| Compound | Case | Functional | Remark | Result |
|---|---|---|---|---|
| OH-terminated SiO2(101) (α-cristobalite, single silanols, 4.9 OH nm⁻²) | etch step (*O)3ZrF + H2O(g) → (*O)2ZrF(OH)···*OH (H2O adding across the Zr-O back bond; Zr in place of the reacting Si atom), periodic slab with a lateral area of 1.63 nm² | transition-state theory on RPBE//r²SCAN+rVV10 | r2SCAN+rVV10 missed its lab check on barriers | log10 of the reaction rate per free site in s⁻¹ from the gas phase at 1 Torr and 250 °C -0.8; log10 of the reaction rate per free site in s⁻¹ from the gas phase at 1 Torr and 600 °C 0.5; common logarithm of the rate coefficient in s⁻¹ for crossing the barrier from the adsorbed state at 25 °C 1.3; common logarithm of the rate coefficient in s⁻¹ for crossing the barrier from the adsorbed state at 250 °C 6.3; common logarithm of the rate coefficient in s⁻¹ for crossing the barrier from the adsorbed state at 600 °C 9.0 |
| Si(001)-(2×1):Br | reaction H2(g) + Br* → H* + HBr(g) (exchange with a surface group; the two bonds swap partners) at a surface Si atom, 2.36 nm² slab cell | transition-state theory on rev-vdW-DF2//r²SCAN+rVV10 | not checked against measurements | log10 of the reaction rate per free site in s⁻¹ from the gas at 1 Torr and 400 °C -10.5; log10 of the reaction rate per free site in s⁻¹ from the gas at 1 Torr and 600 °C -7.2; log10 of the reaction rate per free site in s⁻¹ from the gas at 1 Torr and 800 °C -5.1; log10 of the reaction rate per free site in s⁻¹ from the gas at 1 Torr and 1000 °C -3.6 |
| H:Si0.5Ge0.5(100)-2×1 (two H per dimer, one on each atom) | reaction Si-H* + AlMe3 → Si-AlMe2* + CH4 (ligand exchange on a hydrogen-ended surface), 1.22 nm² slab cell | transition-state theory on r²SCAN+rVV10 | not checked against measurements; one random arrangement of the alloy | log10 of the reaction rate per free site in s⁻¹ from the gas at 1 Torr and 100 °C -5.8; log10 of the reaction rate per free site in s⁻¹ from the gas at 1 Torr and 200 °C -4.5; log10 of the reaction rate per free site in s⁻¹ from the gas at 1 Torr and 300 °C -3.6; log10 of the reaction rate per free site in s⁻¹ from the gas at 1 Torr and 400 °C -3.0; log10 of the rate coefficient in s⁻¹ for crossing the barrier out of the adsorbed state at 100 °C 0.3; log10 of the rate coefficient in s⁻¹ for crossing the barrier out of the adsorbed state at 200 °C 2.9 |